DFT results

Compound  Space group  System  Theory  Remark  Result
Ba₄SiBr₄  C2/m  -  r2SCAN  doubtful: it includes the strain energy of another functional's geometry  enthalpy of formation -1.93 eV atom⁻¹
TaCo4Si5  P4/mmm  on the lattice of TaCo4Al5  r2SCAN  -  elastic stiffness c13 133.5 GPa; elastic stiffness c33 194.8 GPa; elastic stiffness c44 31.53 GPa; largest local magnetic moment (spin contribution) 0.988 μ_B; ν (Hill average) 0.401; longitudinal wave velocity of the polycrystalline aggregate 5.060 km s⁻¹
MnHfF₆  R3̄  -  TM  doubtful: it includes the strain energy of another functional's geometry  enthalpy of formation -3.32 eV atom⁻¹
Tl2WBr6  Fm-3m  -  r2SCAN  -  mean density of states in a window of roughly ±0.2 eV centred on EF 1.124 states/eV per atom
Ag₂CoNiAl₄  P4mm  -  PET-OMat-S (machine-learned potential)  without LO-TO splitting  highest-frequency Γ mode without LO–TO splitting 335 cm^-1
Al₂BN₂Sb  P3m1  -  PBEsol  -  V/N 13.1 Å^3/atom
Mg₂Pd₂Ga₃  C2/m  -  r2SCAN  -  mean density of states in a window of roughly ±0.2 eV centred on EF 0.270 states/eV per atom
Cd₂CoSn  P6₃/mmc  -  SevenNet-l3i5 (machine-learned potential)  -  elastic stiffness c44 14.48 GPa; ν (Hill average) 0.406; longitudinal wave velocity of the polycrystalline aggregate 3.318 km s⁻¹; shear sound speed (polycrystalline) 1.321 km s⁻¹; θD from elastic constants 167.1 K